DFT results

YAgOTe in P4/nmm, No. 129
functional: r²SCAN
average volume per atom: 20.4 A^3/atom

MgSn(AsO4)2 in C2/m, No. 12, T = 300 K
functional: r²SCAN
phonon frequency below which 50% of the heat is carried: 70 cm⁻¹
phonon frequency below which 90% of the heat is carried: 208 cm⁻¹

In4As3P in P-43m, No. 215
functional: r2SCAN+rVV10
rms vibrational amplitude of indium along a single axis at T = 298 K: 0.109 angstrom
rms vibrational amplitude of arsenic along a single axis at T = 298 K: 0.101 angstrom
rms vibrational amplitude of phosphorus along a single axis at T = 298 K: 0.099 angstrom

Sc3O3(PO4) in R3m, No. 160, holes
functional: r2SCAN with spin–orbit coupling
Seebeck coefficient S at T = 600 K and doping concentration 1e+18 cm⁻³: 818 uV/K
Seebeck coefficient S at T = 600 K and doping concentration 1e+19 cm⁻³: 619 uV/K
Seebeck coefficient S at T = 600 K and doping concentration 1e+20 cm⁻³: 421 uV/K
Seebeck coefficient S at T = 600 K and doping concentration 1e+21 cm⁻³: 226 uV/K

Sr3Mn2TiO9 in P-3m1
functional: r2SCAN+U
average vibrational frequency of the strontium atoms: 141 cm⁻¹
average vibrational frequency of the manganese atoms: 331 cm⁻¹
average vibrational frequency of the titanium atoms: 308 cm⁻¹
average vibrational frequency of the oxygen atoms: 406 cm⁻¹

Cu6TaVS8 in P-4m2, No. 115, electrons
functional: HSE06 with spin–orbit coupling
Seebeck coefficient S at T = 600 K and doping concentration 1e+18 cm⁻³: -681 uV/K
Seebeck coefficient S at T = 600 K and doping concentration 1e+19 cm⁻³: -484 uV/K
Seebeck coefficient S at T = 600 K and doping concentration 1e+20 cm⁻³: -291 uV/K
Seebeck coefficient S at T = 600 K and doping concentration 1e+21 cm⁻³: -128 uV/K

Na2HgPb in F-43m, No. 216, electrons
functional: HSE06 with spin–orbit coupling
Seebeck coefficient S at T = 900 K and doping concentration 1e+18 cm⁻³: -65 uV/K
Seebeck coefficient S at T = 900 K and doping concentration 1e+19 cm⁻³: -66 uV/K
Seebeck coefficient S at T = 900 K and doping concentration 1e+20 cm⁻³: -70 uV/K
Seebeck coefficient S at T = 900 K and doping concentration 1e+21 cm⁻³: -81 uV/K

hexagonal KSF
functional: r²SCAN
remark: signs depend on the cell's orientation
linear electro-optic coefficient r13: -0.30 pm/V
linear electro-optic coefficient r51: -0.21 pm/V
linear electro-optic coefficient r33: -0.15 pm/V

dinickel orthosilicate olivine, T = 300 K
functional: r2SCAN+U
percentage ratio of third-order to harmonic forces under classical thermal sampling: 14
percentage contribution of four-phonon processes to the scattering of heat-carrying phonons: 3
percent of lattice heat conduction due to interband phonon tunneling: 3

B2 HfRu, holes
functional: r2SCAN with spin–orbit coupling
remark: The undoped crystal's own electrons and holes change the coefficient by 10 μV/K or more up to 10²¹ per cm³ at 300 K, up to 10²¹ at 600 K and up to 10²¹ at 900 K, and the second set's often at heavier doping and lower temperature too. Those values hang on the overlap, and on giving electrons and holes the same relaxation time
Seebeck coefficient S at T = 600 K and doping concentration 1e+18 cm⁻³: 9 uV/K
Seebeck coefficient S at T = 600 K and doping concentration 1e+19 cm⁻³: 9 uV/K
Seebeck coefficient S at T = 600 K and doping concentration 1e+20 cm⁻³: 9 uV/K
Seebeck coefficient S at T = 600 K and doping concentration 1e+21 cm⁻³: 11 uV/K

Sr2NbO3N in Cmcm, No. 63
functional: r²SCAN
calculated min. direct gap: 0.97 eV

Ba3CrO6 in Cmc21, No. 36
functional: r²SCAN
index of refraction for a-polarized light: 1.968
refractive index for light polarized along the b axis: 1.892
index of refraction for c-polarized light: 2.125

farringtonite-type MgCo2(PO4)2, T = 600 K
functional: r2SCAN+U
lattice thermal conductivity (kL): 2.4 W/(m K)
κL (isotopically pure): 2.4 W/(m K)
lattice thermal conductivity of a polycrystal with 100 nm grains: 2.1 W/(m K)
phonon thermal diffusivity: 0.82 mm²/s
ρc_v: 2.93 MJ/(m³ K)
heat-capacity-weighted mean anharmonic linewidth relative to frequency (%): 4.1

Ca2ZnP2 in Cmc21, No. 36
functional: HSE06 with spin–orbit coupling
conductivity-to-relaxation-time ratio (undoped, a direction, 900 K): 0.00031 ×10¹⁸ per Ω m s
intrinsic b-axis conductivity per unit relaxation time (σb/τ) at T = 900 K: 8.3e-05 ×10¹⁸ per Ω m s
intrinsic c-axis conductivity normalised by the relaxation time τ at 900 K: 7.9e-05 ×10¹⁸ per Ω m s

wadsleyite (Mg2SiO4) in Imma, at 600 K
functional: r²SCAN
percentage ratio of third-order to harmonic forces under classical thermal sampling: 19
percentage contribution of four-phonon processes to the scattering of heat-carrying phonons: 7
percent of lattice heat conduction due to interband phonon tunneling: 14

ZnTe (zinc telluride) in P63mc, No. 186
functional: r2SCAN+rVV10 and r2SCAN
remark: signs depend on the cell's orientation
piezoelectric strain constant d15: 0.9 pC/N
piezoelectric strain constant d31: 0.4 pC/N
piezoelectric strain constant d33: -0.9 pC/N

K4BeP2 in R-3m, No. 166, T = 300 K
functional: r2SCAN+rVV10
κL,a: 1.8 W/(m K)
κ_lat (b axis): 1.8 W/(m K)
κph ∥ c: 1.5 W/(m K)

WMo2O6 in P42/mnm, at 300 K
functional: r2SCAN+U
κL,a: 27 W/(m K)
κ_lat (b axis): 27 W/(m K)
κph ∥ c: 24 W/(m K)

BaSn(BO3)2 in R-3, No. 148
functional: r²SCAN
Froehlich coupling parameter of the electron polaron: 3.54
e⁻ polaron binding energy: 176 meV
polaron-renormalized electron effective mass: 1.5 m₀
Fröhlich coupling constant α for holes: 9.46
effective LO phonon energy ħω_LO: 48 meV

cubic perovskite NdAlO3 in Pm-3m, holes
functional: HSE
Seebeck coefficient S at T = 600 K and doping concentration 1e+18 cm⁻³: 731 uV/K
Seebeck coefficient S at T = 600 K and doping concentration 1e+19 cm⁻³: 533 uV/K
Seebeck coefficient S at T = 600 K and doping concentration 1e+20 cm⁻³: 337 uV/K
Seebeck coefficient S at T = 600 K and doping concentration 1e+21 cm⁻³: 159 uV/K

Y3VO6 in Cmc21, No. 36, T = 600 K
functional: r2SCAN+U
lattice thermal conductivity (kL): 2.6 W/(m K)
κL (isotopically pure): 2.6 W/(m K)
lattice thermal conductivity of a polycrystal with 100 nm grains: 2.2 W/(m K)
phonon thermal diffusivity: 0.88 mm²/s
ρc_v: 2.95 MJ/(m³ K)
heat-capacity-weighted mean anharmonic linewidth relative to frequency (%): 5.0

β-gallium monoselenide
functional: r2SCAN+rVV10
rms vibrational amplitude of gallium along a single axis at T = 298 K: 0.107 angstrom
rms vibrational amplitude of selenium along a single axis at T = 298 K: 0.103 angstrom

CdZnO2 in Pna21, No. 33
functional: r²SCAN
average on-site harmonic force constant for cadmium: 147 N/m
average on-site harmonic force constant for zinc: 172 N/m
average on-site harmonic force constant for oxygen: 176 N/m

β1-NiZn in P4/mmm, No. 123
functional: r²SCAN
ωp: 6.5 eV
root-mean-square Fermi velocity: 0.83 ×10⁶ m/s
electronic density of states N(EF) for both spin directions: 0.27 per eV per atom
electron–phonon mass-enhancement parameter λ: 0.13
electron-phonon coupling parameter for transport: 0.15
phonon energy at which the cumulative transport electron-phonon coupling reaches half its total: 17 meV